compound & symmetry & case & theory & remark & result \\
\hline
dissociative ionization of gas-phase IrO$_{2}$Cl$_{2}$ by electron impact to give IrO$_{2}$Cl⁺ + Cl + 2e⁻ & - & - & r2SCAN-D4//ωB97X-D3(BJ) & not checked against measurements & E$_{th}$ (thermochemical, 0 K) 11.77 eV \\
Langmuir–Hinshelwood step HCOOH* + Cl* → HCOO* + HCl* on the (110) surface of Mo precovered with 5.3 Cl per nm² & - & simulation cell of 1.12 nm² in the surface plane & harmonic transition-state theory on RPBE//rev-vdW-DF2 & an adsorbed state may be short-lived; the layer rearranges into a higher form than its reference, and a lower one may exist; only an estimate, as no saddle converged & lg(k$_{rev}$/s⁻¹) at 300 °C, site-normalised, unit coverages 7.1 \\
tetragonal lead titanate & P4mm & Na interstitial defect (Na$_{i}$) & HSE06 & - & d$_{NN}$(Na–O) at q = +1 2.20 Å \\
otherwise H-covered Si(001)-2×1 & - & band of the scissor of SiH2 bonded to two Si (one mode per cell) at the reacting site before the step Cl* + H* → HCl(g) (with both atoms from the first of two neighbouring top atoms that aren't dimerised (SiH-Cl and SiH-H); each site atom also has an outer H), 2.4 nm² cell & rev-vdW-DF2 & - & harmonic wavenumber 874 1/cm \\